* reaction cyclo[C(CH2CH3)CH2CH2CHCH]* → EtCpH* + H* on Mo(110), EtCpH: 1-ethylcyclopentadiene: r²SCAN+rVV10//rev-vdW-DF2 (remark: not checked against measurements) reaction energy (each species adsorbed separately) -0.59 eV
* gas-phase reaction between OsO4 and CH4 yielding the addition product OsO2(CH3O)(OH): PW6B95-D3(BJ)//ωB97X-D3(BJ) (remark: not checked against measurements) activation enthalpy at 298 K (from separated reactants, singlet path) 173.7 kJ/mol
* dissociation step *CH3C → *CH3 + *C on the (111) facet of Ni: r²SCAN+rVV10//rev-vdW-DF2 (remark: not checked against measurements) reaction energy (each species adsorbed separately) 0.86 eV
* CoH(CO)3 → Co(CO)3 + H (gas phase): PBE0-D3(BJ)//ωB97X-D3(BJ) (remark: not checked against measurements; the double hybrid and the other functionals disagree) bond dissociation energy at 0 K 2.15 eV
* monoclinic zirconium(IV) oxide in P21/c, zirconium vacancy, in its lowest form at each charge: HSE (remark: not checked against measurements) lowest principal value of the elastic dipole (positive if it expands the crystal) (charge -4, Fermi level at the valence band top) -1.0 eV, middle principal value of the elastic dipole (positive if it expands the crystal) (charge -4, Fermi level at the valence band top) 10.0 eV, highest principal value of the elastic dipole (positive if it expands the crystal) (charge -4, Fermi level at the valence band top) 21.6 eV
* gaseous Zr(SiH3)Cl3, name: trichloro(silyl)zirconium: ωB97X-D3(BJ) Zr-Si distance 2.686 Å, Zr-Cl distance (center to ligand) 2.314 Å, smallest Cl-Zr-Cl angle 115 degrees, largest Cl-Zr-Cl angle 116 degrees, smallest Cl-Zr-Si angle 102 degrees, largest Cl-Zr-Si angle 103 degrees
* the reaction SiH3CH3* → CH3* + SiH3* on Si/Ti-terminated Ti5Si3(0001): rev-vdW-DF2 (remark: the program warned about an electronic state; it probably has a faster way to split) C-Si distance in the transition state (breaking bond) 3.13 Å, magnitude of the transition state's imaginary frequency (rigid slab) 31 cm-1, net Bader charge on the adsorbate in the transition state -1.17 e, zero-point correction to the forward barrier -0.06 eV
* aqueous-phase scission of the tin–oxygen bond in Sn(OH)3-OSn(OH)3 (a molecular model for SnO2) by the OH⁻ ion, 1 further explicit water, etchant at 1 mol/L, hydrolysis: r²SCAN-D4/SMD//B3LYP-D4 (remark: this method missed its lab check; the change with temperature is unreliable; the metal has fewer neighbors than in many solids, so may react far more easily than its film; the metal may hold too few waters; with so few waters the separated reactants lie too high, so the etchant seems too reactive; ωB97M-V's barriers on metals are below measured ones; forms with a further bridge, which can be much lower, were left out) log10 of the Eyring rate per bond in s⁻¹ (80 °C, 1 mol/L of etchant) 6.2
* amorphous InGaZnO4 (a-InGaZnO4), O atom (neighbours Ga at 1.86 Å (which has 3 O), Ga at 1.86 Å (4 O), In at 2.33 Å (5 O), Zn at 2.45 Å (5 O); 2.56 Å from the defect) at an O vacancy (charge +1; the missing O was bonded to 2 In and 1 Ga; nearest metals In at 1.7 Å, Ga at 1.9 Å, In at 2.3 Å, Ga at 3.7 Å and Ga at 3.7 Å): r²SCAN (remark: a learned potential made the glass; this form is never the stable one in HSE06) net s spin on the atom (in its PAW sphere) 0.006 electrons, net p spin on the atom (in its PAW sphere) 0.045 electrons
* elementary step CH3CNCH3* + * → CH3CNCH2* + H* on θ-CuAl2(001) with Al termination: harmonic transition-state theory on rev-vdW-DF2 (remark: this method missed its lab check on barriers) log10 of the forward rate constant in s⁻¹ (200 °C) 4.4, log10 of the forward rate constant in s⁻¹ (300 °C) 5.8, log10 of the forward rate constant in s⁻¹ (400 °C) 6.8, log10 of the backward rate constant in s⁻¹ (300 °C, per site at unit coverages) 7.8
* reaction Ni(CH2CHCH2)Cp(g) + SiH4(g) → NiSi(s) + 8/5 CpH(g) + 11/5 H2(g): ωB97M-V with measured sublimation enthalpies and rev-vdW-DF2's formation energy of the solid (remark: this method missed its lab check) reaction enthalpy at 298 K -2.07 eV
* hydroxyl-covered (0001) face of alpha-Al2O3 bearing 15.3 bridged OH groups per square nanometre, C atom (in C9H17N2Zr; bonded to H, 2 C and Zr; one of 5 alike) of the adsorbed product of the step O-H* + ZrCp(NMe2)3 → O-Zr(C5H5)(NMe2)2* + HNMe2, coverage 0.73 per nm²: PBEsol ΔSCF on r²SCAN+rVV10 geometries (remark: its lab check passed, but had no case like this; the product may have lower forms) core-level C 1s binding energy (from the vacuum level of the adsorbate-free surface, calibrated to one measured line) 288.31 eV